DFT results

r2SCAN meta-GGA run on amorphous InGaZnO4 of low density (5.53 g/cm³), O atom (bonded to 1 In, 1 Ga and 1 Zn; 3.98 Å from the defect) at interstitial H (charge +1; as a hydroxyl; nearest metals Zn at 2.5 Å, In at 2.6 Å, Zn at 2.6 Å, Ga at 2.7 Å and Zn at 2.9 Å) (remark: such values missed their lab check; a learned potential made the glass; the structure isn't a minimum in HSE06; includes a lasting rearrangement of the glass) finished: C_Q(¹⁷O) = 4.69 MHz, electric-field-gradient (EFG) asymmetry η = 0.79